Computed values

When an O atom (neighbours Ga at 1.86 Å (which has 4 O), In at 2.05 Å (5 O), Ga at 2.23 Å (5 O)) in a-InGaZnO (In:Ga:Zn = 2:3:1) (defect-free, melt-quenched sample 6) is calculated with HSE06 ΔSCF on r2SCAN geometries (remark: not checked against measurements; a learned potential made the glass), the O 1s core-level shift (CLS) from the mean O binding energy in the pristine film is 0.12 eV.
When the reaction O-InEt2* + NH3 → O-InEt(NH2)* + C2H6 (co-reactant's ligand exchange; following O-H* + InEt3 → O-InEt2* + C2H6; the grafted In is bonded to one O and one OH of the surface) on α-cristobalite SiO2(101) slab with 4.9 single Si–OH groups per square nanometer of surface (calculated in a cell of 1.63 square nanometers) is calculated with r2SCAN+rVV10, the new In-N bond length in the product is 2.09 Å and the new H-O bond length in the product is 1.03 Å.
When magnesium difluoride [No. 136] (rutile-type structure, uniaxial tension along [100], other stresses relaxed) is calculated with r²SCAN, the elastic modulus E in the small-strain limit is 78 GPa.
We ran PBEsol ΔSCF on r2SCAN+rVV10 geometries on a Si atom (in C4H12NSi; bonded to 2 H and N, and to O of the surface) of the adsorbed product of the step O-H* + SiH2(NEt2)2 → O-SiH2(NEt2)* + HNEt2 on hydroxylated (-111) surface of monoclinic HfO2 (2.3 terminal OH/nm², 2.3 bridging OH/nm², 2.3 H2O/nm²) (0.76 nm⁻² coverage) (remark: not checked against measurements; the product may have lower forms) and found that its core-electron binding-energy shift, Si 2p3/2, relative to Si bonded to 2 H and 2 N in SiH2(NEt2)2 gas is -0.28 eV.
We ran HSE06 + transition-state theory with a kT/h prefactor on near-interfacial oxygen vacancy in the GeO2/Ge(001) system (2.1 Å into the amorphous GeO2 from interface 1, total charge +1, reaction: Ge-H-Ge → Ge-Ge + H on a nearby anion) (remark: one path at one site in one model; the products have a lower arrangement; not checked against measurements) and found that its log10 k_r (s⁻¹, ZPE-corrected, T = 125 °C) is -16.4 and its log10 k_r (s⁻¹, ZPE-corrected, T = 400 °C) is -4.2.
We ran r2SCAN-D4/SMD//B3LYP-D4 with no outer waters and a literature proton hydration energy on the aqueous-phase conversion of [VO2(C4H6O6)(H2O)3]⁺ to [VO(C4H4O6)(OH)(H2O)2] with release of H2O and H⁺ (ligand, in any protonation state: L-tartrate) (remark: the same calculation in ωB97M-V/SMD missed its lab check; the method's mean absolute error on like measurements is 4.0 log units) and found that its ionisation constant pKa at 25 °C is -13.9.
We ran r2SCAN on r2SCAN+rVV10 geometries on a C atom (in C2H5; bonded to 2 H and C, and to In of the surface) of the adsorbed product of the step ZnEt2 → ZnEt* + Et* on clean (110)-oriented InP surface (0.68 nm⁻² coverage) (remark: the product may have lower forms) and found that its Bader effective charge of carbon in the ground state is -0.30 e, its net Bader charge of the core-ionized carbon atom, core-hole charge included is -1.15 e and its change in adsorbate Bader electron population from the ground state to the core-hole state (overestimates electron transfer) is 0.44.
We ran HSE06 on r2SCAN geometries on an O atom (bonded to 1 Ga and 2 Zn; 3.28 Å from the defect) at interstitial H (charge +1; as a hydroxyl; nearest metals Ga at 2.3 Å, Zn at 2.4 Å, Zn at 2.4 Å, Ga at 2.7 Å and Zn at 2.7 Å) in a-InGaZnO (In:Ga:Zn = 1:3:2) (remark: such values missed their lab check; a learned potential made the glass) and found that its C_Q (e²qQ/h) of ¹⁷O is 5.61 MHz.
We ran r²SCAN on an O atom (bonded to 3 In and 1 Ga; 3.40 Å from the defect) at interstitial H (charge +1; as a hydroxyl; nearest metals Ga at 2.4 Å, Ga at 2.6 Å, Ga at 2.6 Å, In at 2.6 Å and In at 2.9 Å) in a-InGaZnO (In:Ga:Zn = 3:2:1) (remark: such values missed their lab check; a learned potential made the glass) and found that its C_Q (e²qQ/h) of ¹⁷O is 2.30 MHz and its EFG asymmetry parameter η is 0.88.
When S-decorated O vacancy near the interface of amorphous SiO2 on amorphous InGaZnO4 (within non-crystalline InGaZnO4, 6.4 Å from interface no. 1) is calculated with TASK (remark: one site in one model; one charge is only metastable; the glass itself may hold the carrier; includes a wider rearrangement of the stack; an unsure charge correction; the same calculation in HSE06 missed its lab check), the (+5/+4) charge transition level above the VBM of amorphous InGaZnO4 is -0.39 eV.
We ran HSE06 on r2SCAN geometries on an H atom (neighbours Zn at 1.63 Å (which has 3 O), Zn at 1.69 Å (3 O), Zn at 2.20 Å (3 O); nearest O at 2.74 and 2.77 Å) at an O vacancy holding one H (charge -1; as H on metal; the missing O was bonded to 4 Zn; nearest metals Zn at 1.8 Å, Zn at 1.8 Å, Zn at 2.0 Å, Zn at 2.1 Å and Zn at 2.9 Å) in amorphous In-Zn oxide (In:Zn = 1:2) (remark: such values missed their lab check, which had only other elements; a learned potential made the glass; it may ionize in a larger cell; metals trap two of the electrons, and in HSE06 such forms are almost never as stable as charge +1) and found that its ²H quadrupolar coupling constant (C_Q) is 0.058 MHz and its EFG asymmetry parameter η is 0.72.
We ran r²SCAN on an In atom (bonded to 5 O; 3.33 Å from the defect) at an O vacancy holding one H (charge +1; as H on metal; the missing O was bonded to 2 In and 2 Zn; nearest metals In at 1.9 Å, Zn at 2.0 Å, Zn at 2.4 Å, In at 2.6 Å and Ga at 3.5 Å) in a-InGaZnO (In:Ga:Zn = 5:1:3) (remark: such values missed their lab check, which had only other elements; a learned potential made the glass) and found that its ¹¹⁵In quadrupole coupling C_Q (eQV_zz/h) is -166 MHz and its EFG asymmetry parameter η is 0.76.
We ran PBE0-D3(BJ)/SMD//B3LYP-D4 on H3O⁺-assisted hydrolysis of TaO(OH)2–OTaO(OH)2 (a cluster mimicking Ta2O5) at the Ta–O bond in water (explicit solvation by 4 extra waters, 1 molar etchant, hydrolytic mechanism) (remark: this method missed its lab check; the metal has fewer neighbors than in many solids, so may react far more easily than its film; the metal may hold too few waters; ωB97M-V's barriers on metals are below measured ones; forms with a further bridge, which can be much lower, were left out) and found that its Δ‡G at 25 °C (greatest increase from the reactants or any preceding local minimum) is 58.5 kJ mol⁻¹ and its common logarithm of the transition-state theory (TST) rate per bond per second in 1 molar etchant at 25 °C is 2.5.
When the reaction Si-N + H2 → Si-H + H-N of one molecule with one Si-N bond in amorphous SiCN:H dielectric whose H atomic fraction is 21% (represented by Si46N32C26H28) (at one 1.84 Å bond picked for a low product, with the attacked Si bonded to 1 N and 3 C, and the leaving N to 3 Si at angles of 84° and 132° to the bond) is calculated with r2SCAN+rVV10 (remark: barely checked against measurements; the glass is a bond-switching model; this glass's gap and easiest reactions may be those of defects; probably about 0.2 eV too low, to judge by coupled cluster on molecules), the saddle-point energy (isolated molecule + pristine glass taken as zero) is 1.26 eV and the E_TS − E(lowest state of the molecule beside the bond) is 1.33 eV.
When hexagonal MoSe2 (2H, P63/mmc) with 6.25% S occupancy of the Se site (2.0×10²¹ S atoms/cm³) (layered bulk, periodic dopants (q = 0), undoped r2SCAN+rVV10 cell, w/o SOC) is calculated with LAK on r2SCAN+rVV10 geometries (remark: not checked against measurements), the undoped-host energy of the conduction valley 0.25 of the way from K toward H, measured from the CBM is 0.172 eV, the variation with doping of E_c − E_CBM for the valley at 0.25 of the way from K to H is -0.016 eV, the energy separation of the K valence valley below the VBM in the pristine host is 0.315 eV and the doping-induced change in the K valence valley depth beneath the valence band top is 0.038 eV.
When Mg on Hf's site next to W on Hf's site in HfZrO4 [Pc] (an ordered alloy, in its lowest form at each charge) is calculated with HSE (remark: the supercell may bias an open shell's anisotropy; not checked against measurements), the algebraically smallest eigenvalue of P_ij, the elastic dipole tensor, in the -1 charge state with E_F at the valence-band edge (positive if the crystal expands) is -6.6 eV, the median eigenvalue of P_ij for q = -1 and E_F = E_v (positive = lattice expansion) is -4.0 eV and the largest principal elastic dipole component, q = -1, Fermi level referenced to and set at the VBM (positive sign for lattice dilation) is -1.0 eV.
We ran r2SCAN+rVV10 on rev-vdW-DF2 geometries on an ordered monolayer of the carboxylic acid C7H5F9O2 (R-COOH → RCOO* + H*, R = 1H,1H,2H,2H-perfluorohexyl, H* on a surface anion) on adsorbate-free α-Al2O3(0001) (2.56 molecules/nm², 1 per cell) (remark: this kind of calculation missed its lab check; such changes were mostly too negative; includes a rearrangement of the surface) and found that its work function shift ΔΦ on coating (vacuum-level step, excluding band bending) is -0.65 eV.
We ran HSE on the Re_Cd defect in zincblende cadmium(II) telluride [No. 216] (net magnetization 4 μB (q = +1), 5 μB (q = 0), metastable geometry for q = +1) and found that its ΔQ in the one-dimensional configuration coordinate diagram (+1/0) is 6.90 amu^½ Å and its maximum atomic displacement between charge states +1 and 0 is 0.19 Å.
When the band of the skeletal bend at C bonded to O and Ru (mixed with the skeletal bend at Ru bonded to C and 9 Ru; 2 modes per cell) at the reacting site after the step CoCp(CO)2 → Co(C5H5)(CO)* + CO* on bare Ru(0001) (1.0 nm² cell) is calculated with rev-vdW-DF2 (remark: such values missed their lab check in r2SCAN+rVV10; the product may have lower forms), the harmonic freq. (intensity-weighted avg.) is 412 cm-1.
We ran r²SCAN on an O atom (bonded to 3 Ga; 3.80 Å from the defect) at interstitial H (charge -1; as H on metal; nearest metals Ga at 1.7 Å, Ga at 1.8 Å, Ga at 2.6 Å, Ga at 2.9 Å and Ga at 3.2 Å) in non-crystalline Ga2O3 (remark: such values missed their lab check; a learned potential made the glass; usually not the lowest form at this charge; the sign means little, as η is near 1) and found that its C_Q (e²qQ/h) of ¹⁷O is -5.01 MHz and its EFG asymmetry parameter η is 0.99.
We ran optB88-vdW//rev-vdW-DF2 on NH2 on the (211) surface of rhodium precovered with 5.6 chlorine atoms per nm² (1.07 nm² of surface per periodic cell) (remark: the same calculation in rev-vdW-DF2 missed its lab check on clean surfaces) and found that its formation energy w.r.t. NH3(g) + H2(g) is -0.41 eV and its change in adsorption energy relative to the clean surface (positive = weaker binding) is 0.58 eV.
When cleavage of B-O in BF2-OSi(OH)3 (cluster model for borosilicate glass) by HF2⁻/NH4⁺ in aqueous media (microsolvated by 3 additional H2O, c(preassociated etchant) = 1 mol/L, associative path) is calculated with ωB97M-V/C-PCM//B3LYP-D4 (remark: this method missed its lab check; no saddle was found, so a constrained structure stands in for it), the Gibbs energy of activation for TS1 measured from the separated reactants (B-F formation and H transfer, 25 °C) is 9.2 kJ mol⁻¹ and the free energy of the third transition state (B-O bond breaking) with respect to the isolated reactants at 25 °C is 59.1 kJ mol⁻¹.
When an O atom (bonded to 2 Ga and 1 Zn; 2.83 Å from the defect) at an O vacancy holding two H (charge +2; as one H on metal and a hydroxyl; the missing O was bonded to 2 Ga and 1 Zn; nearest metals Ga at 1.9 Å, Ga at 1.9 Å, Ga at 3.5 Å, Zn at 3.8 Å and Ga at 3.8 Å) in amorphous Ga-Zn oxide (Ga:Zn = 1:1) is calculated with HSE06 on r2SCAN geometries (remark: such values missed their lab check; a learned potential made the glass; includes a lasting rearrangement of the glass; the sign means little, as η is near 1), the C_Q (e²qQ/h) of ¹⁷O is 5.18 MHz.
We ran HSE on the oxygen vacancy with 2 adjacent Hf replaced by 2 La near the interface between amorphous HfO2 and amorphous InGaZnO4 (within non-crystalline HfO2, 5.7 Å from interface no. 1) (remark: one site in one model; a metastable level; involves a charge at which the stack's own anions bond to each other; this method missed its lab check) and found that its (+2/+1) charge transition level above the VBM of amorphous InGaZnO4 is 2.37 eV.